When a silicon-on-aluminum substitution next to a titanium-on-aluminum substitution in wurtzite AlN [P6₃mc, hexagonal] (charge +1, spin 1/2, about C1 symmetry, nucleus: Ti with 4 N at 1.95 to 2.06 Å, part of the defect and with the most spin) is calculated with DD-PBE0 on HSE06 geometries (remark: transition-metal guests' couplings missed their lab check; much of the isotropic part may be the PAW potential's error; the orbital term is left out, and may be large), the A_iso(⁴⁷Ti) is 35.3 MHz.
When a nickel-on-titanium substitution in rutile TiO₂ (charge -2, spin 1, about D2h symmetry, nucleus: Ti with 6 O at 1.87 to 2.00 Å, 3.54 Å from the atom with the most spin, mean of 4 alike) is calculated with PBEsol on HSE06 geometries (remark: hardly checked against measurements for such a metal), the A_iso(⁴⁷Ti) is 0.49 MHz and the axial component of the ⁴⁷Ti hyperfine tensor, (A∥ − a_iso)/2 is 0.25 MHz.